Formula	Symmetry	System	Method	Remark	Result
β-Si3N4(0001) with 6.0 NH2 and 6.0 NH per nm²	-	band of the antisymmetric N-H stretch of weakly hydrogen-bonded NH2 bonded to Hf and Si (the higher in wavenumber of 2 such; one mode per cell) at the reacting site after the step N-H* + N-HfCl3* → (N)2HfCl2* + HCl (earlier: HfCl4 binds at N-H and loses Cl as HCl), 1.5 nm² cell	rev-vdW-DF2	the product may have lower forms	mean length of the stretching bonds 1.023 Å
monoclinic hafnium oxide	P21/c, No. 14	hafnium-site indium complexed with oxygen-site nitrogen, charge -1, spin 1/2, on the O site with 3 Hf at a mean 2.08 Å, about C1 symmetry, nucleus: O with 4 Hf at 2.14 to 2.26 Å, 2.99 Å from the atom with the most spin	HSE	this charge is never the stable one; the sign means little, as η is near 1	quadrupole coupling eQVzz/h of ¹⁷O -0.70 MHz; field-gradient asymmetry η 0.90
amorphous In-Ga-Zn oxide (In:Ga:Zn = 1:3:2)	-	O atom (neighbours Zn at 1.91 Å (which has 4 O), Zn at 1.94 Å (4 O), Zn at 1.97 Å (4 O), Zn at 2.01 Å (5 O)), defect-free, quenched sample 5, 1 eV broadening, energy scale calibrated to ZnO's measured peak	LAK with a full core hole on r2SCAN geometries	not checked against measurements; a learned potential made the glass	peak cross-section of the O K-edge absorption (1st of 4 peaks) 0.79 Mb; peak cross-section of the O K-edge absorption (2nd of 4 peaks) 0.92 Mb; peak cross-section of the O K-edge absorption (3rd of 4 peaks) 0.59 Mb; peak cross-section of the O K-edge absorption (4th of 4 peaks) 0.59 Mb
free-standing GeO2(110) thin film (rutile, P42/mnm, 4 cation layers)	-	2 by 1 cell, each surface having taken up 4 HF for every 36 Å²	one-shot HSE06 on r2SCAN+rVV10 orbitals and geometries	not checked against measurements	surface energy (mean of both faces, relative to the crystal and free HF at 0 K) -0.67 J/m²; energy relative to the bulk rutile (P42/mnm) phase and free HF at 0 K -187.3 meV per cation; energy change from the bare film (per HF taken up, negative if favorable) -0.949 eV
OH-terminated α-cristobalite SiO2(101), 4.9 single SiOH/nm²	-	reaction O-WF5* + H2 → O-WHF4* + HF (co-reactant's ligand exchange; following O-H* + WF6 → O-WF5* + HF; the grafted W is bonded to one O of the surface), 1.63 nm² supercell	HSE06-D3(BJ)//r2SCAN+rVV10	not checked against measurements	adsorption energy before reaction (negative if bound) -0.09 eV; reaction energy (from the separated reactants to the separated products) 1.41 eV; reaction energy (from the separated reactants to the adsorbed products, before desorption) 0.91 eV; desorption energy of the gaseous product 0.50 eV
Mo (molybdenum)	Im-3m, No. 229	(100) cleavage with Al replacing Mo atoms at the fracture plane, Al coverage 2.52 atoms nm⁻² or 1 per 4 primitive 1×1 cells, no net cell charge, cleavage through a 1.58 Å interlayer gap	r²SCAN	not checked against measurements; r2SCAN probably overstates the clean faces' magnetism	relaxed work of separation (both faces together) 6.31 J/m²
AlN (aluminum nitride)	-	aluminum-site silicon complexed with aluminum-site titanium, charge +1, spin 1/2, about C1 symmetry, nucleus: Al with 4 N at 1.87 to 1.95 Å, 3.17 Å from the atom with the most spin	PBEsol on HSE06 geometries	-	net spin on the atom (in its Voronoi cell) 0.011 electrons
Rh (rhodium)	Fm-3m, No. 225	decohesion at a (111) layer of interstitial hydrogen atoms, 15.99 H atoms/nm² (1 per primitive in-plane cell), charge-neutral supercell, cleaved between atomic layers 2.19 Å apart	PBEsol on rescaled r2SCAN geometries	not checked against measurements	relaxed work of separation (both faces together) 3.02 J/m²
H diffusion along the Σ3(111)[1-10] symmetric tilt GB in fcc Ir	-	-	r²SCAN	this method missed its lab check	energy of the substitutional H above the most stable state of H there 0.45 eV; energy of the interstitial H above the most stable state of H there 0.00 eV
zinc-blende GaAs	F-43m	O on As's site next to Si on Ga's site, in its lowest form at each charge	HSE	-	relaxation volume (charge +2, Fermi level at the valence band top) -1.8 Å³; relaxation volume (charge +2, Fermi level at the conduction band bottom) 36.0 Å³; slope of the formation energy with tensile biaxial strain in the (001) plane (charge +2, Fermi level at the valence band top, minimum over orientations) -25 meV/%; slope of the formation energy with tensile biaxial strain in the (001) plane (charge +2, Fermi level at the valence band top, maximum over orientations) 77 meV/%; slope of the formation energy with tensile strain under uniaxial stress along [110] (charge +2, Fermi level at the valence band top, minimum over orientations) -24 meV/%; slope of the formation energy with tensile strain under uniaxial stress along [110] (charge +2, Fermi level at the valence band top, maximum over orientations) 90 meV/%
gas-phase protolysis MoCp2Cl2 + N2H4 → Mo(NH2NH)CpCl2 + CpH	-	-	transition-state theory with Eckart tunneling on PBE0-D3(BJ)//ωB97X-D3(BJ)	the same calculation in ωB97M-V missed its lab check on rates; needs a change of spin, so may be far slower; a far lower saddle may exist	log10 of the rate constant in cm³ molecule⁻¹ s⁻¹ (100 °C, triplet path, high-pressure limit) -25.6; log10 of the rate constant in cm³ molecule⁻¹ s⁻¹ (200 °C, triplet path, high-pressure limit) -23.2; log10 of the rate constant in cm³ molecule⁻¹ s⁻¹ (300 °C, triplet path, high-pressure limit) -21.7; log10 of the rate constant in cm³ molecule⁻¹ s⁻¹ (400 °C, triplet path, high-pressure limit) -20.5
the 180° domain wall on (010) in polar orthorhombic (Pca21) Hf0.125Zr0.875O2	-	with the tetragonal pattern kept and the polar layers in register, one random arrangement of 216 sites	r2SCAN+rVV10	not checked against measurements; a lower form on the path isn't counted	mean barrier for the wall to move one step, held flat (with oxygen staying in its cation tetrahedron) 21 mJ/m²
Ir(Me-amd) adsorbed on Si-terminated IrSi(011) (axes b < a < c) precovered with 15.3 Si per nm²	-	1.57 nm² cell, Me-amd: N,N'-dimethylacetamidinate	RPBE//rev-vdW-DF2	the same calculation in rev-vdW-DF2 missed its lab check on clean surfaces; the surface itself rearranges; the layer rearranges into a higher form than its reference, and a lower one may exist; the layer is metastable	formation energy (against Ir(s), CH4(g), NH3(g) and H2(g)) 3.37 eV; change in adsorption energy from the clean surface (positive if weaker) -1.75 eV
pristine Ru(0001) slab	-	band of the rock of CH2 bonded to C and two Ru (mixed with the twist of CH2 bonded to C and two Ru; wag of CH2 bonded to C and two Ru; the 2nd highest in wavenumber of 3 such; one mode per cell) at the reacting site after the step Et* → CH2=CH2* + H* (earlier: Et is adsorbed alone), 1.0 nm² surface cell	r2SCAN+rVV10	such values missed their lab check in r2SCAN+rVV10; the product may have lower forms	harmonic wavenumber 784 cm-1; harmonic wavenumber with D in place of H 585 cm-1
amorphous InGaZnO_x (In/Ga/Zn molar ratio 2/1/3)	-	O atom (bonded to 2 In and 2 Zn; 3.04 Å from the defect) at an O vacancy (charge +2; the missing O was bonded to 1 Ga and 3 Zn; nearest metals Zn at 2.2 Å, Ga at 2.2 Å, Zn at 2.2 Å, Zn at 2.6 Å and Ga at 3.2 Å)	r²SCAN	such values missed their lab check; a learned potential made the glass; includes a lasting rearrangement of the glass	quadrupole coupling C_Q of ¹⁷O 2.81 MHz; field-gradient asymmetry η 0.48
zinc-blende InP	F-43m	S on P's site next to a vacancy of P, charge +1, spin 1/2, about C1 symmetry, nucleus: In with 4 P at 2.55 to 2.56 Å, 4.23 Å from the atom with the most spin	HSE	this charge is never the stable one	net spin on the atom (in its Voronoi cell) 0.017 electrons; net s spin on the atom (in its PAW sphere) 0.005 electrons; net p spin on the atom (in its PAW sphere) 0.010 electrons; net d spin on the atom (in its PAW sphere) 0.003 electrons